Relaxed structures from a DFT study of these cases:
- a (111) superlattice of perovskite CaTiO3 and CaHfO3; 2 and 2 cation planes in turn, stress-free
- perovskite CaHfO3; stress-free

They can include metastable forms, forms that only their symmetry keeps from distorting, and reference structures, such as a clean host or a free molecule. Many lattices were held, and may come from another functional. Learned potentials proposed many of the starting structures, and made any amorphous part.

A crystal, started in the perovskite structure (Ca2HfTiO6), loosely relaxed in PBEsol with the lattice free:
{"group": "P2_1", "cell": {"a": 9.555, "b": 5.432, "c": 9.587, "beta": 108.54}, "sites": [["Ca", "2a", 0.028, 0.5139, 0.2882], ["Ca", "2a", 0.2218, 0.4865, 0.9732], ["Ca", "2a", 0.272, 0.9921, 0.5238], ["Ca", "2a", 0.4805, 0.0095, 0.2424], ["Hf", "2a", 0.1273, 0.9991, 0.1299], ["Hf", "2a", 0.3756, 0, 0.8744], ["O", "2a", 0.0054, 0.1962, 0.9469], ["O", "2a", 0.0174, 0.596, 0.7578], ["O", "2a", 0.0411, 0.7928, 0.4995], ["O", "2a", 0.1988, 0.2111, 0.7452], ["O", "2a", 0.2412, 0.4195, 0.4921], ["O", "2a", 0.253, 0.7914, 0.3061], ["O", "2a", 0.2565, 0.3061, 0.2119], ["O", "2a", 0.2724, 0.8932, 0.0229], ["O", "2a", 0.2929, 0.6972, 0.7421], ["O", "2a", 0.444, 0.3052, 0.0033], ["O", "2a", 0.4873, 0.0911, 0.7279], ["O", "2a", 0.4992, 0.2151, 0.4587], ["Ti", "2a", 0.1257, 0.5013, 0.6238], ["Ti", "2a", 0.3769, 0.5009, 0.3782]]}

A crystal, started in the perovskite structure (Ca2HfTiO6), relaxed in PBEsol with the lattice free:
{"group": "Pc", "cell": {"a": 9.498, "b": 5.587, "c": 9.459, "beta": 110.02}, "sites": [["Ca", "2a", 0.243, 0.2965, 0.2483], ["Ca", "2a", 0.5238, 0.199, 0.0132], ["Ca", "2a", 0.7443, 0.3043, 0.741], ["Ca", "2a", 0.9885, 0.2033, 0.4998], ["Hf", "2a", 0.1233, 0.2499, 0.8765], ["Hf", "2a", 0.3772, 0.2503, 0.6289], ["O", "2a", 0.0404, 0.0515, 0.2447], ["O", "2a", 0.1932, 0.4453, 0.5038], ["O", "2a", 0.2463, 0.0481, 0.0566], ["O", "2a", 0.3069, 0.2878, 0.8104], ["O", "2a", 0.4611, 0.2196, 0.4523], ["O", "2a", 0.5066, 0.4458, 0.206], ["O", "2a", 0.5559, 0.0399, 0.7537], ["O", "2a", 0.7095, 0.4635, 0.9978], ["O", "2a", 0.751, 0.0455, 0.5422], ["O", "2a", 0.788, 0.2735, 0.2836], ["O", "2a", 0.9455, 0.2198, 0.9546], ["O", "2a", 0.9959, 0.4638, 0.6985], ["Ti", "2a", 0.6261, 0.2483, 0.3744], ["Ti", "2a", 0.8741, 0.2515, 0.1226]]}

A crystal, started in the perovskite structure (Ca2HfTiO6), relaxed in r2SCAN+rVV10 with the lattice free:
{"group": "Pc", "cell": {"a": 9.509, "b": 5.587, "c": 9.473, "beta": 110.0}, "sites": [["Ca", "2a", 0.2436, 0.2956, 0.2487], ["Ca", "2a", 0.5228, 0.1999, 0.0124], ["Ca", "2a", 0.7446, 0.303, 0.7411], ["Ca", "2a", 0.9888, 0.2046, 0.4997], ["Hf", "2a", 0.1232, 0.25, 0.8764], ["Hf", "2a", 0.3772, 0.2503, 0.6288], ["O", "2a", 0.0401, 0.0512, 0.2452], ["O", "2a", 0.1941, 0.4455, 0.5033], ["O", "2a", 0.2471, 0.048, 0.0557], ["O", "2a", 0.3056, 0.2863, 0.8092], ["O", "2a", 0.4619, 0.2209, 0.4533], ["O", "2a", 0.5057, 0.4454, 0.2065], ["O", "2a", 0.5554, 0.0404, 0.7546], ["O", "2a", 0.7096, 0.4633, 0.9975], ["O", "2a", 0.7514, 0.0451, 0.5422], ["O", "2a", 0.7875, 0.2728, 0.2834], ["O", "2a", 0.9463, 0.2209, 0.9554], ["O", "2a", 0.9954, 0.4639, 0.6991], ["Ti", "2a", 0.6263, 0.2483, 0.3741], ["Ti", "2a", 0.8739, 0.2511, 0.1222]]}

A crystal, started in the perovskite structure (Ca2HfTiO6), relaxed in LDA with the lattice free:
{"group": "Pc", "cell": {"a": 9.402, "b": 5.543, "c": 9.361, "beta": 110.06}, "sites": [["Ca", "2a", 0.2426, 0.299, 0.248], ["Ca", "2a", 0.5246, 0.1964, 0.0137], ["Ca", "2a", 0.7439, 0.3069, 0.7402], ["Ca", "2a", 0.9891, 0.2007, 0.4999], ["Hf", "2a", 0.1233, 0.2496, 0.8763], ["Hf", "2a", 0.3773, 0.2505, 0.629], ["O", "2a", 0.0416, 0.0533, 0.2447], ["O", "2a", 0.1917, 0.445, 0.5044], ["O", "2a", 0.2451, 0.0478, 0.0582], ["O", "2a", 0.3088, 0.2897, 0.8126], ["O", "2a", 0.46, 0.218, 0.451], ["O", "2a", 0.5066, 0.4442, 0.2047], ["O", "2a", 0.5575, 0.0411, 0.7537], ["O", "2a", 0.7084, 0.4627, 0.9977], ["O", "2a", 0.7514, 0.0466, 0.5435], ["O", "2a", 0.7886, 0.2742, 0.2843], ["O", "2a", 0.9438, 0.2185, 0.953], ["O", "2a", 0.9958, 0.4627, 0.6971], ["Ti", "2a", 0.6264, 0.2485, 0.3744], ["Ti", "2a", 0.874, 0.2513, 0.1222]]}
